K2Cu2ThS4 (C2/m) was studied in a photodiode's simulation (drift-diffusion, with HSE06's gap and carriers and r2SCAN's spectrum), where its bandwidth-efficiency product equals 0.00 GHz and its quantum efficiency at 850 nm equals 0.00 %.
HfCuGeAs (P4/nmm) was studied in r²SCAN, where its width of the hyperbolic range of photon energy equals 0.00 eV, its chroma C* equals 2, its lightness L* equals 74, its redness a* equals -2, its yellowness b* equals -1 and its least plasma energy over polarisations equals 1.68 eV.
Within r²SCAN, Zr3TaC4 (Pm-3m, #221) is found to have a net moment of 0.0 μB per atom.
Within evGW0 from r2SCAN, Ca2(O2)F2 (C2/m, #12) is found to have a least direct gap by evGW0 of 8.55 eV.
La3BiS6 (P2_1/m, #11) (temperature: 900, bands: hse06, carriers: holes, doping: 19) was studied in strained cells' stresses (r2SCAN), where its longitudinal modulus, as AMSET was given it equals 116 GPa.
rhombohedral Al4C3 (R-3m) was studied in r²SCAN, where its density equals 2.98 g/cm³, its energy above competing phases equals -220 meV/atom and its cohesive energy equals 5.54 eV/atom. In the lab, it shows a density of 2.99 g/cm³ (specific gravity).
MnCoGa (I4mm, #107) (j: 0.64, double counting: fixed, bands: r2scan, kelvin: 600) was studied in r2SCAN+DMFT at 600 K with J = 0.64 eV and a fixed double counting, where its resistivity's change with a tenth of the assumed scattering rate equals 7 %, its paramagnet's power factor at 600 K by DMFT equals 0.6 μW/(cm K²) and its paramagnet's electronic thermal conductivity at 600 K by DMFT equals 9.3 W/(m K).
LiCaMgSiN3 (C2/m) (gap: G0W0, wavelength: 193, period: 100, width: 30, height: 150) was studied in Meep, on r2SCAN with the gap of G₀W₀@r2SCAN, where its wire-grid extinction ratio at 193 nm equals 17.3 dB and its wire-grid transmittance at 193 nm equals 26 %.
tetragonal AgGaS2 was studied in self-consistent phonons (a learned potential corrected by r2SCAN, on DFT's structure as the potential relaxed it when warm), where its temperature from which it is stable by SCPH in a potential corrected to r2SCAN equals 0.0 K, its anharmonicity σ, without zero-point motion, at 300 K by SCPH in a potential corrected to r2SCAN equals 0.26, its static frequency of the softest mode that doubles the cell at 300 K by SCPH in a potential corrected to r2SCAN equals 34 cm⁻¹, its static frequency of the lowest optical mode at Γ at 300 K by SCPH in a potential corrected to r2SCAN equals 33 cm⁻¹, its static frequency of the lowest optical mode at Γ, if it's polar, at 300 K by SCPH in a potential corrected to r2SCAN equals 33 cm⁻¹ and its lowest static frequency in the superlattice at 300 K by SCPH in a potential corrected to r2SCAN equals 27 cm⁻¹.
Within r²SCAN, a (111)-oriented A15 Nb3Bi surface is found to have a surface energy of 1.9 J/m².
a (061)-oriented La2Ni2Cd3 surface (Cmmm, #65) (no spin) was studied in r²SCAN, where its work function equals 3.0 eV.
ScPb3 (Pm-3m, #221) was studied in Meep, on r2SCAN, where its wire-grid extinction ratio at 365 nm equals 29.6 dB and its wire-grid transmittance at 365 nm equals 72 %.
LaVO4 (I41/a) was studied in r²SCAN, where its electronic permittivity by r2SCAN equals 4.52.
Within r²SCAN, a (211)-oriented Ga2BiP surface (I-42d, #122) is found to have a surface energy of 0.6 J/m².
Within PBEsol, for the best-conducting or the mean polarisation, La2Te (R-3m, #166) (wavelength: 633, thickness: 10) (remark: above a zero of ε1 at 2.24 eV that is too damped to count) is found to have an energy of the lowest plasmon for the best-conducting or the mean polarisation of 5.95 eV.
Within r2SCAN+U, CaTa4VO12 (P1, #1) (remark: without scattering by spins) is found to have a lattice thermal conductivity along a at 300 K by the Boltzmann equation in r2SCAN+U of 4.06 W/(m K), a lattice thermal conductivity along b at 300 K by the Boltzmann equation in r2SCAN+U of 4.10 W/(m K), a lattice thermal conductivity along c at 300 K by the Boltzmann equation in r2SCAN+U of 2.85 W/(m K), a lattice thermal conductivity in its best direction at 300 K by the Boltzmann equation in r2SCAN+U of 4.46 W/(m K) and a mean lattice thermal conductivity with one isotope of each element at 300 K by the Boltzmann equation in r2SCAN+U of 3.67 W/(m K).
WC-type ZrSe (gap: HSE06, wavelength: 365, period: 100, width: 30, height: 150) was studied in Meep, on PBEsol, where its wire-grid extinction ratio at 365 nm equals 25.0 dB and its wire-grid transmittance at 365 nm equals 66 %.
ZnSnAsP (I2_12_12_1, #24) was studied in HSE, where its theoretical least direct gap equals 1.14 eV and its theoretical band gap with spin-orbit coupling equals 1.07 eV.
Within Boltzmann equation in r2SCAN, LiLa2OsO6 (P2_1/c, #14) (remark: without scattering by spins) is found to have a ratio of the best direction's lattice thermal conductivity to the worst's at 300 K by the Boltzmann equation in r2SCAN of 1.67, a lattice thermal conductivity in its worst direction at 300 K by the Boltzmann equation in r2SCAN of 2.40 W/(m K) and a mean lattice thermal conductivity in r2SCAN at 300 K of 3.27 W/(m K).
Within at 0 K, r2SCAN+rVV10, SnV4O12 (C2, #5) is found to have a largest clamped Pockels coefficient r of 3.63 pm/V, a clamped n³r in the best direction of 28.8 pm/V and a largest clamped n³r over the permittivity along the field of 3.23 pm/V.
defect chalcopyrite ZnIn2Te4 was studied in DD-r2SCANH with spin-orbit coupling, where its excess of the least direct gap over the band gap by DD-r2SCANH equals 0.00 eV.
Within r²SCAN, Ca2Au7Al3 (P-6m2, #187) is found to have a density of 10.69 g/cm³, an energy above competing phases of 132 meV/atom, a cohesive energy of 3.75 eV/atom and a states at Fermi level of 0.43 per eV per atom.
Within r²SCAN, Fe5Co4Ge (R-3m, #166) is found to have a density of 8.52 g/cm³, an energy above competing phases of 8 meV/atom, a cohesive energy of 4.79 eV/atom and a states at Fermi level of 0.24 per eV per atom.
a (131)-oriented ThCo2Ni3 surface (Cmmm, #65) was studied in r²SCAN, where its work function equals 3.9 eV.
selenospinel CuRh2Se4 was studied in r2SCAN+rVV10, where its spin polarisation of the current, negative for the minority spin equals 0.00 %, its root-mean-square Fermi velocity equals 1.87 10⁵ m/s, its lowest plasma frequency of any direction equals 1.93 eV, its resistivity times mean free path equals 26.8 10⁻¹⁶ Ω m², its resistivity times mean free path, along the best axis equals 26.8 10⁻¹⁶ Ω m² and its resistivity times mean free path, along the worst axis equals 26.8 10⁻¹⁶ Ω m².
Within r2SCAN+rVV10, the (11-20) surface of Rb3Se2S (P-62m) is found to have a surface energy of 0.3 J/m².
Y2ZrO5 (C2/c, #15) was studied in r²SCAN, where its density equals 5.30 g/cm³, its energy above competing phases equals 85 meV/atom and its cohesive energy equals 7.28 eV/atom.
VCo (Fd-3m, #227) was studied in r²SCAN, where its shear modulus equals 104 GPa and its Young's modulus equals 264 GPa.
Within r²SCAN, SrCu2GeS4 (P3_221, #154) is found to have a lattice thermal conductivity in its best direction at 300 K by the Boltzmann equation in r2SCAN of 1.77 W/(m K).
Within r²SCAN, tetragonal rutile SnO2 (gap: G0W0, wavelength: 589, thickness: 500) is found to have a theoretical Kane energy of the transition across the least direct gap of 0.00 eV.
ilmenite-type MgMnO3 was studied in r2SCAN+U, where its energy of formation equals -2.4 eV per atom.
Within G₀W₀@r2SCAN, Rh2InTe (P2_1/c, #14) is found to have a lifetime of electrons at 2 eV by G0W0 of 7.9 fs, an inelastic mean free path of electrons at 2 eV by G0W0 of 3.5 nm, an inelastic mean free path of electrons at 5 eV by G0W0 of 1.3 nm, a lifetime of holes at 2 eV by G0W0 of 5.0 fs and an inelastic mean free path of holes at 2 eV by G0W0 of 0.6 nm.